Simulation summary

Q: What does scalar-relativistic Hartree-Fock give for an isolated pair of neutral P and Cr atoms (lowest electronic state found, relative to the separate atoms) (remark: not checked against measurements)?
A: The energy relative to the separated atoms at R = 0.5 Å is 769.6 eV, the energy relative to the separated atoms at R = 0.6 Å is 457.3 eV, the energy relative to the separated atoms at R = 0.7 Å is 288.1 eV, the energy relative to the separated atoms at R = 0.8 Å is 178.0 eV, the energy relative to the separated atoms at R = 0.9 Å is 108.9 eV and the energy relative to the separated atoms at R = 1 Å is 68.45 eV.

Q: What does scalar-relativistic PBE0 give for an isolated pair of neutral Ca and Cu atoms (lowest electronic state found, relative to the separate atoms) (remark: not checked against measurements)?
A: The energy relative to the separated atoms at R = 1.1 Å is 46.39 eV, the energy relative to the separated atoms at R = 1.2 Å is 29.49 eV, the energy relative to the separated atoms at R = 1.3 Å is 18.80 eV, the energy relative to the separated atoms at R = 1.4 Å is 12.11 eV, the energy relative to the separated atoms at R = 1.5 Å is 7.865 eV and the energy relative to the separated atoms at R = 1.6 Å is 5.050 eV.

Q: What does scalar-relativistic PBE0 give for an isolated pair of neutral Sc and Co atoms (lowest electronic state found, relative to the separate atoms) (remark: not checked against measurements)?
A: The energy relative to the separated atoms at R = 1.1 Å is 29.94 eV, the energy relative to the separated atoms at R = 1.2 Å is 15.74 eV, the energy relative to the separated atoms at R = 1.3 Å is 7.391 eV, the energy relative to the separated atoms at R = 1.4 Å is 2.726 eV, the energy relative to the separated atoms at R = 1.5 Å is 0.296 eV and the energy relative to the separated atoms at R = 1.6 Å is -0.834 eV.

Q: What does scalar-relativistic LDA give for an isolated neutral Mn–W atom pair (lowest electronic state found, relative to the separate atoms) (remark: not checked against measurements; lacks spin-orbit coupling, which matters here)?
A: The energy relative to the separated atoms at R = 1 Å is 117.6 eV, the energy relative to the separated atoms at R = 1.1 Å is 65.96 eV, the energy relative to the separated atoms at R = 1.2 Å is 35.40 eV, the energy relative to the separated atoms at R = 1.3 Å is 17.22 eV, the energy relative to the separated atoms at R = 1.4 Å is 6.693 eV and the energy relative to the separated atoms at R = 1.5 Å is 0.833 eV.

Task: estimate the scalar-relativistic Hartree-Fock result for an isolated pair of neutral Al and Te atoms (lowest electronic state found, relative to the separate atoms) (remark: not checked against measurements).
Answer: energy relative to the separated atoms at R = 0.2 Å 11804.0 eV, energy relative to the separated atoms at R = 0.25 Å 7290.7 eV, energy relative to the separated atoms at R = 0.3 Å 4864.0 eV, energy relative to the separated atoms at R = 0.35 Å 3387.5 eV, energy relative to the separated atoms at R = 0.4 Å 2392.4 eV and energy relative to the separated atoms at R = 0.45 Å 1731.9 eV

Q: What does scalar-relativistic PBE0 give for an isolated neutral Cl–Cs atom pair (lowest electronic state found, relative to the separate atoms) (remark: not checked against measurements)?
A: The energy relative to the separated atoms at R = 2 Å is 1.499 eV, the energy relative to the separated atoms at R = 2.2 Å is -1.742 eV and the energy relative to the separated atoms at R = 2.4 Å is -3.408 eV.

Task: estimate the scalar-relativistic r²SCAN result for an isolated neutral Ti–Ga atom pair (lowest electronic state found, relative to the separate atoms) (remark: not checked against measurements).
Answer: energy relative to the separated atoms at R = 0.25 Å 7472.4 eV, energy relative to the separated atoms at R = 0.3 Å 4833.5 eV, energy relative to the separated atoms at R = 0.35 Å 3306.6 eV, energy relative to the separated atoms at R = 0.4 Å 2363.4 eV, energy relative to the separated atoms at R = 0.45 Å 1673.5 eV and energy relative to the separated atoms at R = 0.5 Å 1182.1 eV

Task: estimate the scalar-relativistic LDA result for an isolated neutral Rh–Ir atom pair (lowest electronic state found, relative to the separate atoms) (remark: not checked against measurements).
Answer: energy relative to the separated atoms at R = 0.9 Å 403.4 eV and energy relative to the separated atoms at R = 1 Å 240.3 eV

Task: estimate the scalar-relativistic CCSD(T) result for an isolated neutral Kr–Re atom pair (lowest electronic state found, relative to the separate atoms) (remark: not checked against measurements; lacks spin-orbit coupling, which matters here).
Answer: energy relative to the separated atoms at R = 1.1 Å 145.8 eV, energy relative to the separated atoms at R = 1.2 Å 95.24 eV, energy relative to the separated atoms at R = 1.3 Å 63.38 eV, energy relative to the separated atoms at R = 1.4 Å 42.64 eV, energy relative to the separated atoms at R = 1.5 Å 28.80 eV and energy relative to the separated atoms at R = 1.6 Å 19.67 eV

Task: estimate the scalar-relativistic ωB97M-V result for an isolated neutral I–Ba atom pair (lowest electronic state found, relative to the separate atoms) (remark: not checked against measurements).
Answer: energy relative to the separated atoms at R = 1.4 Å 86.62 eV, energy relative to the separated atoms at R = 1.5 Å 62.57 eV, energy relative to the separated atoms at R = 1.6 Å 45.70 eV, energy relative to the separated atoms at R = 1.8 Å 22.92 eV, energy relative to the separated atoms at R = 2 Å 10.28 eV and energy relative to the separated atoms at R = 2.2 Å 3.419 eV

Q: What does scalar-relativistic LDA give for an isolated pair of neutral B and As atoms (lowest electronic state found, relative to the separate atoms) (remark: not checked against measurements)?
A: The energy relative to the separated atoms at R = 0.35 Å is 966.4 eV, the energy relative to the separated atoms at R = 0.4 Å is 694.1 eV, the energy relative to the separated atoms at R = 0.45 Å is 498.2 eV, the energy relative to the separated atoms at R = 0.5 Å is 361.0 eV, the energy relative to the separated atoms at R = 0.6 Å is 198.6 eV and the energy relative to the separated atoms at R = 0.7 Å is 116.4 eV.

Task: estimate the scalar-relativistic MP2 result for an isolated pair of neutral Mo and Pb atoms (lowest electronic state found, relative to the separate atoms) (remark: not checked against measurements).
Answer: energy relative to the separated atoms at R = 0.5 Å 3936.3 eV, energy relative to the separated atoms at R = 0.6 Å 2177.4 eV, energy relative to the separated atoms at R = 0.7 Å 1272.4 eV, energy relative to the separated atoms at R = 0.8 Å 756.9 eV, energy relative to the separated atoms at R = 0.9 Å 462.4 eV and energy relative to the separated atoms at R = 1 Å 292.2 eV

Task: estimate the scalar-relativistic PBE0 result for an isolated neutral O–Cu atom pair (lowest electronic state found, relative to the separate atoms) (remark: not checked against measurements).
Answer: energy relative to the separated atoms at R = 0.9 Å 45.05 eV, energy relative to the separated atoms at R = 1 Å 25.49 eV, energy relative to the separated atoms at R = 1.1 Å 13.46 eV, energy relative to the separated atoms at R = 1.2 Å 6.019 eV, energy relative to the separated atoms at R = 1.3 Å 1.658 eV and energy relative to the separated atoms at R = 1.4 Å -0.775 eV

Q: What does scalar-relativistic PBE0 give for an isolated neutral Ga–Ba atom pair (lowest electronic state found, relative to the separate atoms) (remark: not checked against measurements)?
A: The energy relative to the separated atoms at R = 1.3 Å is 58.55 eV, the energy relative to the separated atoms at R = 1.4 Å is 40.44 eV, the energy relative to the separated atoms at R = 1.5 Å is 27.99 eV, the energy relative to the separated atoms at R = 1.6 Å is 19.39 eV, the energy relative to the separated atoms at R = 1.8 Å is 9.253 eV and the energy relative to the separated atoms at R = 2 Å is 4.253 eV.

Q: What does scalar-relativistic Hartree-Fock give for an isolated neutral V–Ag atom pair (lowest electronic state found, relative to the separate atoms) (remark: not checked against measurements)?
A: The energy relative to the separated atoms at R = 0.25 Å is 11041.3 eV, the energy relative to the separated atoms at R = 0.3 Å is 7177.5 eV, the energy relative to the separated atoms at R = 0.35 Å is 4824.5 eV, the energy relative to the separated atoms at R = 0.4 Å is 3373.0 eV, the energy relative to the separated atoms at R = 0.45 Å is 2428.3 eV and the energy relative to the separated atoms at R = 0.5 Å is 1796.8 eV.

Q: What does scalar-relativistic MP2 give for an isolated neutral F–Ba atom pair (lowest electronic state found, relative to the separate atoms) (remark: not checked against measurements)?
A: The energy relative to the separated atoms at R = 0.2 Å is 8948.9 eV, the energy relative to the separated atoms at R = 0.25 Å is 5506.8 eV, the energy relative to the separated atoms at R = 0.3 Å is 3648.6 eV, the energy relative to the separated atoms at R = 0.35 Å is 2543.6 eV, the energy relative to the separated atoms at R = 0.4 Å is 1809.6 eV and the energy relative to the separated atoms at R = 0.45 Å is 1306.6 eV.

Task: estimate the scalar-relativistic CCSD(T) result for an isolated neutral Sr–Hf atom pair (lowest electronic state found, relative to the separate atoms) (remark: not checked against measurements; lacks spin-orbit coupling, which matters here).
Answer: energy relative to the separated atoms at R = 1.1 Å 145.7 eV, energy relative to the separated atoms at R = 1.2 Å 96.81 eV, energy relative to the separated atoms at R = 1.3 Å 65.02 eV, energy relative to the separated atoms at R = 1.4 Å 44.11 eV, energy relative to the separated atoms at R = 1.5 Å 30.20 eV and energy relative to the separated atoms at R = 1.6 Å 20.82 eV

Q: What does scalar-relativistic PBE0 give for an isolated neutral C–Ne atom pair (lowest electronic state found, relative to the separate atoms) (remark: not checked against measurements)?
A: The energy relative to the separated atoms at R = 0.07 Å is 7915.8 eV, the energy relative to the separated atoms at R = 0.1 Å is 4734.9 eV, the energy relative to the separated atoms at R = 0.125 Å is 3328.8 eV, the energy relative to the separated atoms at R = 0.15 Å is 2444.6 eV, the energy relative to the separated atoms at R = 0.2 Å is 1450.9 eV and the energy relative to the separated atoms at R = 0.25 Å is 952.6 eV.

Task: estimate the scalar-relativistic CCSD(T) result for an isolated neutral Te–Bi atom pair (lowest electronic state found, relative to the separate atoms) (remark: not checked against measurements; lacks spin-orbit coupling, which matters here).
Answer: energy relative to the separated atoms at R = 1.2 Å 162.4 eV, energy relative to the separated atoms at R = 1.3 Å 107.5 eV, energy relative to the separated atoms at R = 1.4 Å 71.95 eV, energy relative to the separated atoms at R = 1.5 Å 48.31 eV, energy relative to the separated atoms at R = 1.6 Å 32.24 eV and energy relative to the separated atoms at R = 1.8 Å 13.38 eV

Task: estimate the scalar-relativistic MP2 result for an isolated neutral Ti–Nb atom pair (lowest electronic state found, relative to the separate atoms) (remark: not checked against measurements).
Answer: energy relative to the separated atoms at R = 0.9 Å 176.5 eV, energy relative to the separated atoms at R = 1 Å 105.9 eV, energy relative to the separated atoms at R = 1.1 Å 62.65 eV and energy relative to the separated atoms at R = 1.2 Å 35.66 eV

Task: estimate the scalar-relativistic Hartree-Fock result for an isolated neutral Tc–Hg atom pair (lowest electronic state found, relative to the separate atoms) (remark: not checked against measurements).
Answer: energy relative to the separated atoms at R = 2.6 Å 1.153 eV

Task: estimate the scalar-relativistic ωB97M-V result for an isolated neutral Sn–Re atom pair (lowest electronic state found, relative to the separate atoms) (remark: not checked against measurements).
Answer: energy relative to the separated atoms at R = 0.4 Å 8239.0 eV, energy relative to the separated atoms at R = 0.45 Å 5695.6 eV, energy relative to the separated atoms at R = 0.5 Å 4062.8 eV, energy relative to the separated atoms at R = 0.6 Å 2220.0 eV, energy relative to the separated atoms at R = 0.7 Å 1271.7 eV and energy relative to the separated atoms at R = 0.8 Å 747.4 eV

Task: estimate the scalar-relativistic MP2 result for an isolated neutral I–Cs atom pair (lowest electronic state found, relative to the separate atoms) (remark: not checked against measurements).
Answer: energy relative to the separated atoms at R = 2.4 Å 0.508 eV, energy relative to the separated atoms at R = 2.6 Å -1.706 eV and energy relative to the separated atoms at R = 2.8 Å -2.880 eV

Task: estimate the scalar-relativistic ωB97M-V result for an isolated pair of neutral Se and Ta atoms (lowest electronic state found, relative to the separate atoms) (remark: not checked against measurements; lacks spin-orbit coupling, which matters here).
Answer: energy relative to the separated atoms at R = 1.6 Å 10.03 eV, energy relative to the separated atoms at R = 1.8 Å 0.326 eV and energy relative to the separated atoms at R = 2 Å -3.477 eV

Q: What does scalar-relativistic ωB97M-V give for an isolated pair of neutral Ni and Ta atoms (lowest electronic state found, relative to the separate atoms) (remark: not checked against measurements)?
A: The energy relative to the separated atoms at R = 0.35 Å is 7308.8 eV, the energy relative to the separated atoms at R = 0.4 Å is 4917.2 eV, the energy relative to the separated atoms at R = 0.45 Å is 3419.2 eV, the energy relative to the separated atoms at R = 0.5 Å is 2444.9 eV, the energy relative to the separated atoms at R = 0.6 Å is 1307.6 eV and the energy relative to the separated atoms at R = 0.7 Å is 707.3 eV.

Q: What does scalar-relativistic r²SCAN give for an isolated pair of neutral Cl and Ge atoms (lowest electronic state found, relative to the separate atoms) (remark: not checked against measurements)?
A: The energy relative to the separated atoms at R = 1.1 Å is 56.78 eV, the energy relative to the separated atoms at R = 1.2 Å is 35.98 eV, the energy relative to the separated atoms at R = 1.3 Å is 21.77 eV, the energy relative to the separated atoms at R = 1.4 Å is 12.22 eV, the energy relative to the separated atoms at R = 1.5 Å is 5.900 eV and the energy relative to the separated atoms at R = 1.6 Å is 1.793 eV.

Task: estimate the scalar-relativistic CCSD(T) result for an isolated neutral V–Ge atom pair (lowest electronic state found, relative to the separate atoms) (remark: not checked against measurements).
Answer: energy relative to the separated atoms at R = 0.25 Å 7941.3 eV, energy relative to the separated atoms at R = 0.3 Å 5154.4 eV, energy relative to the separated atoms at R = 0.35 Å 3541.0 eV, energy relative to the separated atoms at R = 0.4 Å 2510.4 eV, energy relative to the separated atoms at R = 0.45 Å 1740.2 eV and energy relative to the separated atoms at R = 0.5 Å 1232.6 eV

Q: What does scalar-relativistic MP2 give for an isolated neutral Ni–Xe atom pair (lowest electronic state found, relative to the separate atoms) (remark: not checked against measurements)?
A: The energy relative to the separated atoms at R = 0.3 Å is 9224.2 eV, the energy relative to the separated atoms at R = 0.9 Å is 258.4 eV, the energy relative to the separated atoms at R = 1 Å is 156.5 eV, the energy relative to the separated atoms at R = 1.1 Å is 96.39 eV, the energy relative to the separated atoms at R = 1.2 Å is 60.08 eV and the energy relative to the separated atoms at R = 1.3 Å is 37.48 eV.

Q: What does scalar-relativistic LDA give for an isolated neutral Sn–Cs atom pair (lowest electronic state found, relative to the separate atoms) (remark: not checked against measurements)?
A: The energy relative to the separated atoms at R = 0.35 Å is 9834.4 eV, the energy relative to the separated atoms at R = 0.4 Å is 6888.2 eV, the energy relative to the separated atoms at R = 0.45 Å is 4954.1 eV, the energy relative to the separated atoms at R = 0.5 Å is 3654.3 eV, the energy relative to the separated atoms at R = 0.6 Å is 2040.0 eV and the energy relative to the separated atoms at R = 0.7 Å is 1208.2 eV.

Q: What does scalar-relativistic CCSD(T) give for an isolated neutral Ba–Re atom pair (lowest electronic state found, relative to the separate atoms) (remark: not checked against measurements)?
A: The energy relative to the separated atoms at R = 0.4 Å is 8790.6 eV, the energy relative to the separated atoms at R = 0.8 Å is 833.2 eV, the energy relative to the separated atoms at R = 0.9 Å is 516.2 eV, the energy relative to the separated atoms at R = 1 Å is 326.6 eV and the energy relative to the separated atoms at R = 1.1 Å is 208.3 eV.

Task: estimate the scalar-relativistic LDA result for an isolated neutral Fe–Mo atom pair (lowest electronic state found, relative to the separate atoms) (remark: not checked against measurements).
Answer: energy relative to the separated atoms at R = 2 Å -3.345 eV

Q: What does scalar-relativistic CCSD(T) give for an isolated pair of neutral In and Os atoms (lowest electronic state found, relative to the separate atoms) (remark: not checked against measurements; lacks spin-orbit coupling, which matters here; less sure, as one determinant describes the pair poorly)?
A: The energy relative to the separated atoms at R = 1.5 Å is 33.77 eV and the energy relative to the separated atoms at R = 2 Å is 2.049 eV.